[TASK] Si vacancy near the interface of SiO2 on the polar faces of 4H-SiC (model 4), 3.8 Å into the 4H-SiC from interface 2, the C face, (000-1), of 4H-SiC against SiO2, at a site bonded to 4 C (remark: one site in one model; the defect moves or rebonds away from this site; the same calculation in HSE06 missed its lab check): effective correlation energy U (charge +1) = 0.92 eV, effective correlation energy U (charge 0) = -0.98 eV, effective correlation energy U (charge -1) = 1.01 eV
[DFT (r2SCAN)] N on O's site in amorphous In-Ga-Zn oxide (In:Ga:Zn = 1:4:1), at an O site originally bonded to Ga at 1.80 Å, Ga at 1.81 Å, Ga at 2.03 Å (remark: a learned potential made the glass; not checked against measurements, and a related check on crystals missed; a single hole may be bound too weakly; one site in one model; includes a lasting rearrangement of the glass): effective correlation energy U = 0.37 eV